Calculated properties

With LAK, we obtain for Pd5Bi2 intermetallic [C2/m, #12] (r2SCAN structure, axes b < c < a) an average Fermi velocity of 5.74 ×10⁵ m/s.
With r2SCAN, we obtain for PdAsSe [P2_13, #198] (r2SCAN structure) an average Fermi velocity of 4.46 ×10⁵ m/s.
Calculations on HfCo6Ge6 (hafnium cobalt germanide) [P6/mmm, #191] (r2SCAN structure) with r2SCAN with spin–orbit coupling yield an average Fermi velocity of 3.79 ×10⁵ m/s.
With r2SCAN with spin–orbit coupling, we obtain for La3Pt4Zn4 intermetallic [Immm, #71] (r2SCAN structure, axes a < b < c) an average Fermi velocity of 4.26 ×10⁵ m/s.
With r2SCAN, we obtain for CsTe2O6 [Fd-3m, #227] (r2SCAN structure) (remark: its Fermi surface is small, so slight doping could change this greatly) an average Fermi velocity of 6.25 ×10⁵ m/s.
With r2SCAN, we obtain for CaHg3 intermetallic [P6_3/mmc, #194] (r2SCAN structure) an average Fermi velocity of 9.24 ×10⁵ m/s.
With LAK, we obtain for half-Heusler LiInSn (r2SCAN structure) (remark: its Fermi surface is small, so slight doping could change this greatly) an average Fermi velocity of 4.52 ×10⁵ m/s.
With PBEsol, we obtain for CsCl-type LuHg [Pm-3m, #221] (r2SCAN structure) an average Fermi velocity of 6.44 ×10⁵ m/s.
Calculations on hcp elemental sodium (r2SCAN structure) with PBEsol yield an average Fermi velocity of 10.3 ×10⁵ m/s.
With r2SCAN, we obtain for LaMg2Pd intermetallic [Cmcm, #63] (r2SCAN structure, axes a < c < b) an average Fermi velocity of 4.51 ×10⁵ m/s.
Calculations on Zr5Sn3P (zirconium tin phosphide) [P6_3/mcm, #193] (r2SCAN structure) with PBEsol yield an average Fermi velocity of 3.51 ×10⁵ m/s.
Calculations on Mg3In intermetallic [P6_3/mmc, #194] (r2SCAN structure) with PBEsol yield an average Fermi velocity of 10.2 ×10⁵ m/s.
Calculations on L10 PtCd (r2SCAN structure) with r2SCAN with spin–orbit coupling yield an average Fermi velocity of 11.4 ×10⁵ m/s.
With PBEsol, we obtain for La3Ni2B2N3 [I4/mmm, #139] (r2SCAN structure) an average Fermi velocity of 5.19 ×10⁵ m/s.
With LAK, we obtain for Ca3Ga5 intermetallic [Cmcm, #63] (r2SCAN structure, axes a < b < c) an average Fermi velocity of 5.78 ×10⁵ m/s.
Calculations on HfRhSn [P-62c] (r2SCAN structure) with HSE06 yield an average Fermi velocity of 3.19 ×10⁵ m/s.
Calculations on Li2PtGa intermetallic [F-43m, #216] (r2SCAN structure) with PBEsol yield an average Fermi velocity of 9.54 ×10⁵ m/s.
Calculations on YRuB2 [Pnma] (r2SCAN structure, axes b < a < c) with LAK yield an average Fermi velocity of 2.12 ×10⁵ m/s.
Calculations on ReBe2 [P63/mmc] (r2SCAN structure) with r2SCAN yield an average Fermi velocity of 6.48 ×10⁵ m/s.
Calculations on BaPd intermetallic [Cmcm, #63] (r2SCAN structure, axes a < c < b) with r2SCAN yield an average Fermi velocity of 5.06 ×10⁵ m/s.
Calculations on Pd2Be [I4/mmm] (r2SCAN structure) with r2SCAN yield an average Fermi velocity of 9.48 ×10⁵ m/s.
Calculations on Zr5Pb3Sn intermetallic [P6_3/mcm, #193] (r2SCAN structure) with r2SCAN with spin–orbit coupling yield an average Fermi velocity of 3.55 ×10⁵ m/s.
Calculations on NbPt3 intermetallic [Pmmn, #59] (r2SCAN structure, axes a < c < b) with LAK yield an average Fermi velocity of 4.51 ×10⁵ m/s.
With PBEsol, we obtain for Ni2AuSn4 intermetallic [R-3m, #166] (r2SCAN structure) an average Fermi velocity of 8.15 ×10⁵ m/s.